First-principles data

K₃Cu₃P₂ in R3̄m, rhombohedral, temperature: 300; Boltzmann equation in r2SCAN+rVV10; mean κ_lat at room temperature obtained by solving the phonon Boltzmann equation with r2SCAN force constants: 1.38 W m-1 K-1
ZrI₂ in Pmn2₁, orthorhombic; Boltzmann equation in r2SCAN+rVV10; mean κ_lat at room temperature obtained by solving the phonon Boltzmann equation with r2SCAN force constants: 4.55 W m-1 K-1
AlZrF₇ in Cmme, orthorhombic, temperature: 300; Boltzmann equation in r2SCAN; mean κ_lat at room temperature obtained by solving the phonon Boltzmann equation with r2SCAN force constants: 5.89 W m-1 K-1
LaHoO₂Te in P4/nmm, tetragonal, temperature: 300; Boltzmann equation in r2SCAN; mean κ_lat at room temperature obtained by solving the phonon Boltzmann equation with r2SCAN force constants: 5.04 W m-1 K-1; minimum over directions of the r2SCAN lattice thermal conductivity (LTC) at room temperature: 1.75 W m-1 K-1; κph anisotropy (most conductive over least conductive direction) at room temperature in r2SCAN: 3.8; mean relative phonon linewidth at room temperature (r2SCAN): 1.8 %; relative coherence contribution to the lattice thermal conductivity at room temperature (BTE, r2SCAN): 3 %